Calculated properties

Within DFT-r2SCAN, Sc3Ni4Ge2Si2 (#71) is found to have an unscreened free-carrier plasma energy ħω_p of 2.78 eV, a lowest unscreened intraband plasma energy over electric-field directions of 2.20 eV, a lowest plasmon energy of 17.46 eV, a solar absorptance α_s (opaque) of 50 %, a visible transmittance T_vis at a film thickness of 10 nm of 23 % and a bandwidth of hyperbolic dispersion of 0.00 eV.
Within DFT-HSE06, Tl3LaNp2Se6 (C2/m) is found to have a calculated electronic band gap of 1.82 eV.
Within DFT-r2SCAN, CaTiF6 (#12) is found to have an n-type DOS effective mass of 26 mₑ, an effective density of states in the conduction band at 300 K of 3.3e+21 per cm³, a CB1–CB2 separation of 0.00 eV, a hole effective mass m_h* of 6.6 mₑ, a DOS effective mass m*_DOS (holes) of 13 mₑ and a VB effective density of states at 300 K of 1.2e+21 per cm³.
Tl2Rh2USe6 (#12) was studied in r2SCAN+rVV10, where its mean atoms-in-molecules (AIM) charge on Tl equals 0.54 e, its mean atoms-in-molecules (AIM) charge on Rh equals 0.31 e, its mean atoms-in-molecules (AIM) charge on U equals 1.91 e and its mean atoms-in-molecules (AIM) charge on Se equals -0.60 e.